{"formula": "clean rutile SnO2(110)", "case": "ordered monolayer of the amine C18H39N (R-NH2 → RNH2*, R = octadecyl), 2.33 molecules per nm², 1 per cell", "xc": "optB88-vdW on rev-vdW-DF2 geometries", "remark": "this kind of calculation missed its lab check; sensitive to the slab's thickness; such changes were mostly too negative", "work function shift relative to the uncoated surface, from the vacuum potential step in the absence of band bending [eV]": -2.19}
{"formula": "bare wurtzite ZnO(10-10)", "case": "recoil ejection of O from the surface, kick along the outward normal to the O atom, which has 4 O-Zn bonds to the surface and lies 0.99 Å below the highest atom, 1.34 nm² cell at 0 K, one trajectory after a recoil of 8.016 eV", "xc": "r2SCAN molecular dynamics", "magnetic moment from the spin density inside the O's atomic spheres at a simulation time of 57.2 fs [Bohr magnetons]": 1.36, "magnetic moment from the spin density inside the O's atomic spheres at a simulation time of 74.89 fs [Bohr magnetons]": 1.47}
{"formula": "AlF3/α-AlF3(01-12) with one AlF3 unit added", "case": "reaction Al(PEt3)* + 3 F* → AlF3(PEt3)(g) at the added Al atom (originally bonded to 5 F), 1.92 nm² cell", "xc": "rev-vdW-DF2//r2SCAN+rVV10", "remark": "not checked against measurements; a state may be metastable", "ΔE_des of the etch product [eV]": 2.34}
{"formula": "bare a-InGaZnO4", "case": "N atom (in C2H6N; bonded to 2 C, and to Ga and In of the surface) of the adsorbed product of the step Hf(NMe2)3* → Hf(NMe2)2* + NMe2* (earlier: Hf(NMe2)4 dissociates at its bond to NMe2), coverage 0.86 per nm²", "xc": "HSE06 ΔSCF on r2SCAN+rVV10 geometries", "remark": "not checked against measurements; one small patch, and a learned potential made the glass; the product may have lower forms", "N 1s ΔBE (ref.: N bound to 2 C and 1 Hf in gaseous Hf[N(CH3)2]4) [eV]": 2.09}
{"formula": "Al(CH3)3(a) + NiCl2(a) → Al(CH3)3Cl(a) + NiCl(a) on a Ni(111) surface", "xc": "optB88-vdW//rev-vdW-DF2", "remark": "the same calculation in rev-vdW-DF2 missed its lab check; only an estimate, as no saddle converged", "activation energy Ea (reference: reactants adsorbed separately) [eV]": 0.49}
{"formula": "the reaction SiH3CH3* → SiH2CH3* + H* on Si-terminated CoSi2(111) precovered with 5.4 CH3 per nm²", "case": "1.12 nm² cell", "xc": "RPBE//rev-vdW-DF2", "remark": "the surface itself rearranges; DFT didn't follow the whole path; it binds differently on the clean surface", "transition-state energy relative to that on the clean surface, both referenced to the gas phase [eV]": 0.31}
{"formula": "the reaction cyclo[CH2CHCHCHCHCHCHCH]* → cyclo[CCHCH2CHCHCHCHCH]* + H* on Rh(100)", "xc": "r2SCAN+rVV10//rev-vdW-DF2", "remark": "the same calculation in rev-vdW-DF2 missed its lab check", "Ea from the adsorbed reactant [eV]": 0.65}
{"formula": "the reactant complex of the gas-phase oxidative addition Pt(CH3)2(cod) + HBr → PtH(CH3)2(cod)Br", "case": "singlet; cod: 1,5-cyclooctadiene", "xc": "PBE0-D3(BJ)//ωB97X-D3(BJ)", "remark": "not checked against measurements", "enthalpy at 298 K with respect to the infinitely separated reactants [kJ mol⁻¹]": -36.4}
{"formula": "amorphous In-Ga-O with In:Ga = 1:2", "case": "O atom (bonded to 1 In and 2 Ga at 1.81 to 2.28 Å) (the higher in coupling of 2 such), defect-free, quenched sample 8", "xc": "HSE06 on r2SCAN geometries", "remark": "such values missed their lab check; a learned potential made the glass", "¹⁷O quadrupole coupling constant (C_Q) [MHz]": 6.25}
{"formula": "non-crystalline In2O3", "case": "In atom (bonded to 5 O; 2.74 Å from the defect) at interstitial H (charge -1; as a hydroxyl; nearest metals In at 2.6 Å, In at 2.7 Å, In at 2.9 Å, In at 3.2 Å and In at 3.2 Å)", "xc": "r²SCAN", "remark": "not checked against measurements; a learned potential made the glass; metals trap two of the electrons, and in HSE06 such forms are almost never as stable as charge +1; includes a lasting rearrangement of the glass; without the cell's charged background, about 0.2 eV higher per unit of positive charge; with the core hole its sign may differ", "initial-state chemical shift of the In 1s binding energy from its mean in the defect-free film [eV]": 0.05, "initial-state indium 1s core-electron binding energy minus that of the same atom without the defect [eV]": -0.29}
{"formula": "CuAu-I ordered InGaAs2", "sg": "P-4m2", "case": "Ta on Ga's site, an ordered alloy, in its lowest form at each charge", "xc": "HSE", "remark": "not checked against measurements", "E(+2/+1) - E_VBM [eV]": 0.15, "pressure coefficient of the (+2/+1) transition level relative to the valence band maximum [meV/GPa]": -25, "∂(E_CBM − ε(+2/+1))/∂P [meV/GPa]": 128}
{"formula": "gaseous AlH(PH3)", "case": "name: hydrido(phosphine)aluminium", "xc": "binary-encounter-Bethe (BEB) theory on G0W0 levels//ωB97X-D3(BJ)", "remark": "this method missed its lab check", "peak total electron-impact ionisation cross-section [Å²]": 10.3}
{"formula": "Co", "sg": "P63/mmc", "case": "free-standing 1.19 nm thick (0001) film, 6 atomic layers, with 9.6 O atoms/nm² adsorbed in an ordered layer on the top face", "xc": "GGA-PBEsol", "geometry-optimised interlayer separation (layers 1 and 2 from the top) [angstrom]": 1.986, "geometry-optimised interlayer separation (layers 2 and 3 from the top) [angstrom]": 1.995, "geometry-optimised interlayer separation (layers 3 and 4 from the top) [angstrom]": 1.963}
{"formula": "Si(100)-(2×1) surface with all dimers doubly occupied by Br (one per dimer atom)", "case": "one impact of a neutral 25 eV Xe atom, incident along the normal, on a line that passes 0.93 Å from Br 2.1 Å above the top and 0.70 Å from Si at the top, slab at 0 K", "xc": "r²SCAN", "remark": "not checked against measurements; one trajectory, not a mean", "energy of the relaxed post-impact slab and all outgoing species at rest, relative to the initial slab plus the isolated projectile [eV]": 3.61}
{"formula": "asymmetric 83° (-7 -3 2)/(1 -3 2) GB in θ-phase CuAl2", "xc": "r²SCAN", "V_exc per unit area [angstrom]": 0.11}
{"formula": "clean Ge(111)-(2×2) with adatoms", "case": "neutral Se atom on Ge's site, 1.66 nm² cell", "xc": "r2SCAN+rVV10", "⟨d(Se–host)⟩, top layer, threefold site [angstrom]": 2.51, "mean Se–host bond length with Se two atomic layers below the topmost layer [angstrom]": 2.56, "mean bond length ⟨d(Se–host)⟩ for Se at a site in the 6th atomic layer [angstrom]": 2.59}